Calculated properties

r²SCAN run on InZn3 (Cmcm, No. 63), (010) facet, 12.6 Å slab finished: surface energy = 0.38 J/m²
mBEEF run on GaCuY2 (P4/mmm, No. 123), (110) facet, 7.3 Å slab (remark: doubtful: it includes the strain energy of another functional's geometry) finished: surface energy = 1.07 J/m²
r2SCAN+SOC run on TaHfSi (P4/nmm, No. 129), (100) facet, 7.6 Å slab finished: surface energy = 2.63 J/m²
GGA-PBEsol run on CsO2Cl (Cmcm, No. 63), (100) facet, 16.2 Å slab finished: surface energy = 0.19 J/m²
r²SCAN run on Hf2NbC3 (I4/mmm), (001) surface, 6.8 Å film finished: surface energy = 1.85 J/m²
rev-vdW-DF2 run on Hf3Zr2Mn (Cmmm), (100) surface, 4.9 Å film (remark: doubtful: it includes the strain energy of another functional's geometry) finished: surface energy = 1.67 J/m²
GGA-PBEsol run on In5N2AsSb2 (Cm, No. 8), (010) facet, 4.0 Å slab finished: surface energy = 0.38 J/m²
GGA-PBEsol run on ScY2N3 (P-3m1, No. 164), (11-20) facet, 8.4 Å slab finished: surface energy = 2.48 J/m²
SevenNet-l3i5 (machine-learned potential) run on α-VSr2O4, (001) facet, 6.3 Å slab finished: surface energy = 0.51 J/m²
DFT-LDA run on InPtMg (I4mm, No. 107), (100) facet, 5.2 Å slab (remark: doubtful: it includes the strain energy of another functional's geometry) finished: surface energy = 1.43 J/m²
GGA-PBEsol run on Bi2In3Ba (C2/m, No. 12), (001) facet, 7.9 Å slab finished: surface energy = 0.36 J/m²
HSE03 run on Ag2Ca3Ba2 (C2/m, No. 12), (110) facet, 4.2 Å slab (remark: doubtful: it includes the strain energy of another functional's geometry) finished: surface energy = 0.48 J/m²
PET-MAD-S 1.6 (machine-learned potential) run on HgCd4S3Se2 (R3m, No. 160), (010) facet, 6.3 Å slab finished: surface energy = 0.41 J/m²
GGA-PBEsol run on InAg4Au (C2/m, No. 12), (100) facet, 17.3 Å slab finished: surface energy = 1.06 J/m²
r²SCAN run on NbTaN (P-3m1, No. 164), (10-10) facet, 10.7 Å slab finished: surface energy = 3.12 J/m²
SevenNet-l3i5 (machine-learned potential) run on Al4AgCo2Ir (R-3m, No. 166), (11-20) facet, 4.2 Å slab finished: surface energy = 1.48 J/m²
PET-OMAD-S (machine-learned potential) run on Pt3Hf2 (I4/mmm, No. 139), (001) facet, 14.6 Å slab finished: surface energy = 1.95 J/m²
GGA-PBEsol run on KIBr2 (R-3m), (10-10) surface, 9.1 Å film finished: surface energy = 0.10 J/m²
r2SCAN+SOC run on Cd4S3Se (Pmn21), (010) surface, 14.4 Å film (remark: doubtful: it includes the strain energy of another functional's geometry) finished: surface energy = 0.39 J/m²
r2SCAN+SOC run on Na3Ba3As2Bi (P-62m, No. 189), (10-10) facet, 21.2 Å slab (remark: doubtful: it includes the strain energy of another functional's geometry) finished: surface energy = 0.55 J/m²
GGA-PBEsol run on Ni3Pd2GeSi3 (Amm2, No. 38), (010) facet, 16.1 Å slab finished: surface energy = 1.79 J/m²
r²SCAN run on Cu7Au3 (C2/m, No. 12), (100) facet, 6.6 Å slab finished: surface energy = 1.47 J/m²
HSE run on PtZr2Ge (P21/m, No. 11), (010) facet, 5.9 Å slab (remark: doubtful: it includes the strain energy of another functional's geometry) finished: surface energy = 1.91 J/m²
r2SCAN+SOC run on Pd6Ca2As3 (P-62m, No. 189), (10-10) facet, 6.3 Å slab (remark: doubtful: it includes the strain energy of another functional's geometry) finished: surface energy = 1.00 J/m²